Computed values

With PET-MAD-S 1.6 (machine-learned potential), we obtain for tetragonal BaO₂ (-2% strain applied along the [100] axis) a direction-averaged lattice contribution to the thermal conductivity at 300 K of 6.480 W m⁻¹ K⁻¹, a κ_lat ⊥ c at 300 K of 6.800 W m⁻¹ K⁻¹, a lattice thermal conductivity κL along c at 300 K of 5.840 W m⁻¹ K⁻¹ and a κl,avg (300 K, no isotope scattering) of 6.505 W m⁻¹ K⁻¹.

With DFT (PBEsol), we obtain for CrRu2Ga (space group Fm-3m) (on the lattice of CrMn2Ga) a density of states within about 0.2 eV of the Fermi energy of 0.728 states/eV per atom, an avg. Fermi velocity vF of 2.264 10⁵ m/s, a DOS spin polarization near EF of 79.87 % and a largest on-site spin moment of 1.102 μ_B.

With DFT (PBEsol), we obtain for MgPt₆Sn (space group P4/mmm) (cell parameters taken from MgPt₆Al) a phonon-limited in-plane resistivity ρab at 300 K of 21.19 μΩ cm, a phonon resistivity ρph parallel to c at T = 300 K of 21.16 μΩ cm, a λ of 0.366 and a 300 K electron mean free path of 5.776 nm.

With DFT (PBEsol), we obtain for MgO₂Zn (space group P4̄m2) ((001) plane strained biaxially by -2%) an average volume per atom of 11.7 Å^3/atom.